Within HSE06-D3(BJ) on r2SCAN+rVV10 geometries, a bilayer of MoSiGeN4 (N-Ge-N-Mo-N-Si-N from the bottom) on MoSiGeN4 (N-Si-N-Mo-N-Ge-N from the bottom) in AbBcBbA CbBaBbC stacking (stacking listed bottom to top, anions in uppercase) (remark: not checked against measurements; sensitive to the layer spacing, which this method didn't relax) is found to have an energy relative to AbBcBbA BaAcAaB stacking of 50.27 meV per unit cell.